DFT results

PBEsol predicts that a (11-20) slab of RbGeSbBr<sub>6</sub> [P312] (slab thickness = 3.6 Å) has a mean NN distance of 2.689 angstrom, a film thickness measured between the outermost atomic centers of 3.725 angstrom and a minimum distance between any two atoms of 2.455 angstrom. r2SCAN+D4 predicts that the (11-20) surface of Ga3AlPAs3 [P3m1] (4.0 Å film) has a γ<sub>surf</sub> of 0.70 J m-2. PBEsol gives F substituting for C (site 3 of 3) in Ta4Cr3C7 [R3] (14.3% F) a mean density of states in a window of roughly ±0.4 eV centred on E<sub>F</sub> of 0.544 states/eV per atom, a net spin magnetization integrated over the cell of 0.000 Bohr magnetons, a max. atomic spin moment m<sub>s</sub> of 0.000 Bohr magnetons and a DOS spin polarization near E<sub>F</sub> of 20.21 %. r2SCAN+SOC gives As<sub>Au</sub> in δ-AuSn (1-in-16 replacement) (remark: doubtful: it includes the strain energy of another functional's geometry) a substitution energy E<sub>sub</sub> of 1.04 eV.